Compound, Symmetry, Case, Theory, Remark, K0 [GPa], expt.
ordered TiNi2Al0.5Ga0.5, P4/mmm, -, DFT-PBEsol, -, 175, -
C23H11F5Se2S2, P-1, -, rVV10, -, 13, -
IrSnSe4, P2/m, -, HSE06+D3(BJ), -, 76, -
Sn2IrRhBa, I-4m2, -, DFT-PBEsol, -, 78, -
In4IrSc5, P4/mmm, -, MACE-MPA-0 (machine-learned potential), -, 71, -
Ag5La, F-43m, -, DFT-PBEsol, -, 96, -
Al2Pt2CoCrTi2, Pmmm, -, PET-OMat-S (machine-learned potential), -, 172, -
HfSi3C4, P-43m, "Imm2 chemical order, 50% hetero-pairs", GFN1-xTB (tight binding), -, 174, -
Ga2SSeTe, Cm, -, DFT-PBEsol, -, 30, -
Zn4CoTi5, P4/mmm, -, DFT-PBEsol, -, 137, -
VTaNbN3, P3m1, -, PET-OMat-S (machine-learned potential), -, 280, -
NiMo8, I4/mmm, -, EAM (force field), -, 229, -
Au4W, I4/m, -, DFT-PBEsol, -, 207, -
SnInCuTe4, Imma, -, MACE-MPA-0 (machine-learned potential), -, 44, -
Pd3ScCd2, P4/mmm, -, PET-OMat-S (machine-learned potential), -, 108, -
Ni6TiAs, P4/mmm, -, MACE-MPA-0 (machine-learned potential), -, 184, -
HgCu2GeOTe3, Cm, -, MACE-MPA-0 (machine-learned potential), -, 41, -
BiOF (bismuth oxide fluoride), R-3m, -, DFT-PBEsol, -, 82, -
SnSb2O6, P-31m, -, DFT-PBEsol, -, 103, -
NaGeBi, P63mc, -, PET-OMat-S (machine-learned potential), -, 23, -
MgGeN2, R-3m, -, DFT (r2SCAN), -, 209, -
Ga3Co4Nb, I4/mmm, -, PET-OMat-S (machine-learned potential), -, 164, -
TiZnCu2S4, Pmn21, -, PET-OMat-S+D3(BJ) (machine-learned potential), -, 85, -
Cs2MnCl4 (cesium tetrachloromanganate(II)), I4/mmm, -, DFT (r2SCAN), not the ground state, 21, -
TiGd3O, P-4m2, -, DFT-PBEsol, doubtful, 76, -
CsAsCl6, F-43m, -, DFT (r2SCAN), -, 6, -
CoRhZr4, I422, -, PET-OMat-S (machine-learned potential), -, 112, -
YbTlS2, P63/mmc, fixed CsYbS2 cell, MACE-MPA-0 (machine-learned potential), -, 14, -
YFe2C2, I4/mmm, -, DFT-PBEsol, -, 178, -
BaS (barium sulphide), P63/mmc, -, BEEF-vdW, -, 39, BaS (Fm-3m): bulk modulus = 55.6 GPa
HgCd2Mg3Se6, P3m1, -, PET-OMat-S (machine-learned potential), -, 44, -
BaBi2S4, Cmcm, -, PET-MAD-S 1.6 (machine-learned potential), -, 55, -